* one N atom replacing one O atom in amorphous In-Ga oxide (In:Ga atomic ratio 2:1), O site, first coordination shell in the undefected structure: 2 Ga (1.87, 1.92 Å) + 1 In (2.24 Å): HISS (remark: a learned potential made the glass; not checked against measurements, and a related check on crystals missed; one site in one model; may include the glass's own relaxation) (-1/+1) transition level below the conduction band 0.72 eV, (-1/+1) transition level above the valence band 2.68 eV
* TiN(111), with a full layer of O in the places of the next N, and H on one O in three versus amorphous SiO2 with 4.1 OH per nm², initial uptake of trichloro(cyclopentadienyl)hafnium with no inhibitor, precursor at 10 Pa: transition-state theory on optB88-vdW//r²SCAN+rVV10 (no better than guessing on published processes) (remark: r2SCAN+rVV10 missed its lab check on sticking probabilities; first steps on ideal surfaces, not a film's selectivity; one patch of a glass that a learned potential made; the slab has a lower form; this approach missed its lab check on selectivity; uptake on SiO2 may be too low; uptake on oxidised TiN may be too low) decades of uptake selectivity, oxidised TiN over SiO2, at 150 °C -3.2, decades of uptake selectivity, oxidised TiN over SiO2, at 250 °C -2.9, decades of uptake selectivity, oxidised TiN over SiO2, at 350 °C -2.4
* gas-phase dissociative ionization e⁻ + RuCp(allyl) → Ru(allyl)⁺ + Cp + 2 e⁻: ωB97M-V//ωB97X-D3(BJ) (remark: not checked against measurements) thermochemical threshold E_th(0 K) 10.83 eV
* 4H-carborundum, Sn_{C} center, 4H polytype, C(h) site, q = 0: DFT-PBEsol (remark: from a small supercell, whose images affect the defect strongly) radial distance R of the 3 nearest Si atoms from Sn 2.27 angstrom, harmonic tin–silicon stretch constant for the 3 closest silicon atoms 17.9 eV/Å², separation between tin and its 4th closest neighboring silicon atom 2.29 angstrom, Sn–Si stretching force constant for the 4th nearest Si atom 16.2 eV/Å²
* columbium carbide(111) (Fm-3m, #225), 15.5 Å thick slab, stepped cut, 6.34 × 6.34 Å surface cell, γ = 60°, C atom 0.97 Å below the topmost atom on one of the two faces: DFT-r2SCAN Bader effective charge Q -1.51 e, closest C-Nb contact 1.977 angstrom
* nickel disilicide(311) (Fm-3m, #225), outer planes as cut: Si/Si/Ni/Si at depths of 0.0/0.8/1.2/1.6 Å: RPBE//rev-vdW-DF2 (remark: not checked against measurements) vacuum work function 4.66 eV [experimental value: NiSi2 (Fm-3m): work function = 5.03 eV]
* Si dangling bond with two Si and one O back bonds near the interface of Si(001) with a HfO2/SiO2 stack, 0.6 Å into the Si from interface 1, the upper (001) face of Si against SiO2, total charge 0, reaction: Si• + HF → Si-F + H: HISS (remark: one path at one site in one model; the released atom ends up bonded, not free; not checked against measurements) reverse energy barrier 1.87 eV
* surface reaction CH3C(CH2)N_ads → CH3C(CH)N_ads + H_ads on single-crystal W(110): RPBE//rev-vdW-DF2 forward barrier E_a,fwd, referenced to the adsorbed reactant 0.37 eV
* amorphous phase of In-Ga-Zn-O with 5:1:6 cation stoichiometry, O atom (bonded to 4 In; to 3 In without the defect; 2.58 Å from the defect) at an O vacancy holding one H (charge -1; as H on metal; the missing O was bonded to 2 In and 2 Zn; nearest metals Zn at 1.9 Å, In at 2.1 Å, In at 2.1 Å, Zn at 2.5 Å and In at 3.2 Å): DFT-r2SCAN (remark: such values missed their lab check; a learned potential made the glass; it may ionize in a larger cell; metals trap two of the electrons, and in HSE06 such forms are almost never as stable as charge +1) ¹⁷O NMR quadrupolar coupling parameter C_Q 3.01 MHz, asymmetry parameter of the nuclear quadrupole interaction 0.67
* rutile germanium(IV) oxide, Sn_{Ge} center, electrically neutral: DFT-r2SCAN minimum principal value of the onsite force-constant tensor Φ_ii of the tin atom 25.5 eV/Å², Sn self-force constant in the principal direction of intermediate stiffness 32.0 eV/Å², on-site force constant of Sn along the stiffest direction 46.1 eV/Å²
* an extra Co atom in hydrogenated amorphous silicon nitride (SiN:H) with 20% H, charge +1, mean over cells: DFT-r2SCAN (remark: the glass is a bond-switching model) Bader charge of Co at the migration saddle point 0.69 e, saddle-point net spin moment for migration 2 μB, nearest-neighbor distance of Co at the transition state of migration 1.89 angstrom, transition-state strain energy of the glass matrix for migration 0.83 eV
* bare Ru(0001) slab, reaction RuCp2 → C10H9Ru* + H* (by C-H scission; RuCp2 = bis(cyclopentadienyl)ruthenium) at a full inhibitor layer of trimethoxy(propyl)silane (bound by Si(nPr)(OMe)3 → SiC6H15O3* + ½ H2; 1.9 per nm²), less one molecule per cell,, supercell area of 1.57 nm²: optB88-vdW//r²SCAN+rVV10 (remark: not checked against measurements; the top may be a constrained point on the way into the layer) transition-state energy referenced to the reactants at infinite separation -0.39 eV, shift of the transition-state energy by the inhibitor, inhibited less uninhibited surface, each at its best site 1.17 eV
* InPdSr (Pnma, #62), r2SCAN cell and atomic positions, with c > a > b: LAK Sharvin conductance per unit area through the (001) plane 0.255 ×10¹⁵ S/m², Sharvin conductance per unit area through the (100) plane 0.299 ×10¹⁵ S/m², Sharvin conductance per unit area through the (010) plane 0.504 ×10¹⁵ S/m², Sharvin conductance per unit area through the (110) plane 0.485 ×10¹⁵ S/m², Sharvin conductance per unit area through the (101) plane 0.290 ×10¹⁵ S/m², Sharvin conductance per unit area through the (011) plane 0.463 ×10¹⁵ S/m²
* the transition state of the gas-phase protolysis Rh(cod)Cp + N2H4 → Rh(NH2NH)(cod) + CpH, singlet path; cod: 1,5-cyclooctadiene: ωB97X-D3(BJ) magnitude of ν_imag 639 1/cm, sum of Hirshfeld charges on the atoms of the first reactant 0.09 e
* cobalt disilicide (Fm-3m, #225), freestanding 2.97 nm (111) film, 29 atomic planes thick, silicon outermost on each side, initially 1.53 Å from the silicon plane beneath: RPBE on rescaled r²SCAN geometries (remark: this method missed its lab check on elements' work functions) work function 5.43 eV
* gaseous Ti(NHMe)4, name: tetrakis(methylamido)titanium: ωB97M-V//ωB97X-D3(BJ) cation relaxation energy (E_relaxed − E_neutral geometry) -0.79 eV
* amorphous In-Ga oxide (In:Ga = 1:5), Ga atom (bonded to 5 O; to 4 O without the defect; 3.30 Å from the defect) at an O vacancy holding one H (charge -1; as H on metal; the missing O was bonded to 3 Ga; nearest metals Ga at 1.8 Å, Ga at 1.9 Å, Ga at 2.2 Å, Ga at 3.3 Å and Ga at 3.9 Å): DFT-r2SCAN (remark: such values missed their lab check; a learned potential made the glass; metals trap two of the electrons, and in HSE06 such forms are almost never as stable as charge +1) ⁷¹Ga NMR quadrupolar coupling parameter C_Q -27.3 MHz, asymmetry parameter of the nuclear quadrupole interaction 0.66
* vapor-phase ligand metathesis of TaF5 with Si2H6 giving TaHF4 and SiH3SiH2F: PW6B95-D3(BJ)//ωB97X-D3(BJ) (remark: not checked against measurements) activation enthalpy ΔH‡ at 298 K for the singlet pathway from isolated reactants 62.0 kJ mol⁻¹
* amorphous-phase Si4O5N2, reaction Si-O + HF → Si-F + H-O of one molecule with one Si-O bond, average of 3 typical bonds: r²SCAN on r²SCAN+rVV10 geometries (remark: barely checked against measurements; a learned potential made the glass; probably about 0.2 eV too low, to judge by coupled cluster on molecules; at some sites the attacked bond doesn't fully break; at some sites a higher saddle may lie on the way) transition-state energy relative to the gas-phase molecule and pristine glass 1.21 eV, E_a (from the molecule's lowest state next to the bond) 1.51 eV
* InPtY (P-62m, #189), r2SCAN-optimized geometry: LAK + Boltzmann transport with a constant relaxation time (remark: the same calculation in r2SCAN missed its lab check on Hall coefficients for a constant mean free path; so anisotropic that a polycrystal's value can lie far from the mean) weak-field ordinary Hall coefficient at 295 K with the magnetic field along the a axis 2.40 ×10⁻¹⁰ m³/C, low-field ordinary Hall coefficient R_H at 295 K for B ∥ c 14.3 ×10⁻¹⁰ m³/C, 295 K ordinary Hall coeff. (low field, avg. over directions, − for electrons, + for holes) 6.37 ×10⁻¹⁰ m³/C
* P_Sc in ScSi(010) (Sc termination, depth 2.6 Å), axes c < a < b, P relaxes off the site: RPBE on rescaled rev-vdW-DF2 geometries (remark: the same calculation in rev-vdW-DF2 missed its lab check on pure metals) ΔE_sub (P from PH3(g) − 3/2 H2(g), Sc to Sc(s)) 2.83 eV, E_segr from a like site at 4.8 Å depth to this site (negative if exothermic) -0.14 eV
* atomic H adsorbed on α-cristobalite SiO2(101) with 4.9 Si-CH3 per nm², coverage 0.61 per nm², reacted: CH4 (with CH3 from the surface, unbound): rev-vdW-DF2//r²SCAN+rVV10 (remark: not checked against measurements; other products may be lower) reactive adsorption energy from the gas (negative if exothermic) -0.81 eV
* one Kr atom on free-standing monolayer h-BN with a triangular nine-atom hole (six B and three N) whose 9 rim atoms each carry one H, at the top of the permeation barrier: r²SCAN+rVV10 membrane deformation energy 0.10 eV, net magnetic moment 0.00 μB
* a free-standing (100) film of 6 cation layers cut from polar orthorhombic (Pca21) Hf0.5Zr0.5O2, polar axis c, Hf and Zr in alternate planes, 1×2 cell, bare, doped with 1 Si for Hf per 51 Å² cell, dopants in the outermost cation layer at the face with the lower vacuum level before doping: one-shot HSE06 on r²SCAN+rVV10 orbitals and geometries (remark: the same calculation in r2SCAN+rVV10 missed its lab check; the doped film is only metastable; includes the doped film's leaving its phase with the dopants in the middle) ΔE_seg of Si from the film centre (favourable if < 0) -0.110 eV per Si
* conversion of HCl + Ge(OH)3(OGeF2(OH)) to GeF2Cl(OH) + Ge(OH)4 in water, 1 M in pure H2O, no dissociation, no explicit solvent waters: LC-ωPBE-D3(BJ)/SMD//B3LYP-D4 (remark: checked against only a few measurements) change in Gibbs energy on reaction at 25 °C -21.1 kJ mol⁻¹
* gas-phase reaction TiCl3(OtBu) → TiCl3(OH) + Me2C=CH2: ωB97M(2)//PBE0-D3(BJ) (remark: not checked against measurements) 298 K reaction enthalpy 104.1 kJ mol⁻¹
* bare TiN(100), reaction Ru(dmbd)(CO)3 → Ru(CO)3* + dmbd* (Ru(dmbd)(CO)3 = tricarbonyl(2,3-dimethylbutadiene)ruthenium) at a full inhibitor layer of trimethoxy(propyl)silane (bound by Si(nPr)(OMe)3 → SiC5H13O2* + CH3O*; 1.7 per nm²), less one molecule per cell,, 1.78 nm² cell: r²SCAN+rVV10 (remark: not checked against measurements; an unconfirmed saddle) transition-state energy referenced to the reactants at infinite separation -0.51 eV, E_a from the adsorbed state 1.20 eV, shift of the transition-state energy by the inhibitor, inhibited less uninhibited surface, each at its best site 0.54 eV
* elementary step Al(C2H5)3* + TaCl5* → Al(C2H5)3Cl* + TaCl4* on Al-terminated Al3Ta(110): harmonic transition-state theory on RPBE//rev-vdW-DF2 (remark: the program warned about an electronic state; close to its periodic image, so may depend on the cell's size; a lower path, on which other bonds change too, may exist; a much lower path may exist; no saddle was found on the path; further bonds break past the saddle) log10 of the forward reaction rate per site in s⁻¹ at unit coverages and 200 °C -7.6, log10 of the forward reaction rate per site in s⁻¹ at unit coverages and 300 °C -3.9, log10 of the forward reaction rate per site in s⁻¹ at unit coverages and 400 °C -1.3, log10 k_b (s⁻¹ per site, unit coverages) at 300 °C -14.5
* Hg3Tl (Pm-3m), r2SCAN structure: DFT-PBEsol resistivity–mean free path product, constant-λ approximation 14.1 ×10⁻¹⁶ Ω m²
* rhombohedral YOF (R-3m), W on Y's site: DFT-HSE06 maximum stable charge state 3 e, minimum stable charge state -2 e
* NH2/OH/NH-terminated amorphous Si2N2O (1.7, 3.4 and 3.4 groups/nm², respectively), reaction PH3 → PH2* + H* (with the H going to the surface's N or O, opening one of the surface's Si-N bonds), in-plane cell area 1.18 nm², pressure of the gas 10 Pa: transition-state theory on HSE06-D3(BJ)//r²SCAN+rVV10 (remark: r2SCAN+rVV10 missed its lab check on sticking probabilities; its edge-sharing tetrahedra may be unusually reactive; one patch of a glass that a learned potential made; the product can fall back, so it assumes a further step that takes 1 s; the slab has a lower form) common logarithm of the net per-site reaction rate in s⁻¹ at 150 °C, competition from other reactions ignored -17.5, common logarithm of the net per-site reaction rate in s⁻¹ at 250 °C, competition from other reactions ignored -14.3, common logarithm of the net per-site reaction rate in s⁻¹ at 350 °C, competition from other reactions ignored -13.6, common logarithm of the net per-site reaction rate in s⁻¹ at 450 °C, competition from other reactions ignored -13.3
* gas-phase reaction Cu(acac)2 → Cu(acac) + acac, acac: acetylacetonato: a collision-limit estimate on r²SCAN-D4//PBE0-D3(BJ) (remark: not checked against measurements) upper bound on log10(k∞/s⁻¹) at 200 °C -16.0, upper bound on log10(k∞/s⁻¹) at 300 °C -9.6, upper bound on log10(k∞/s⁻¹) at 400 °C -5.1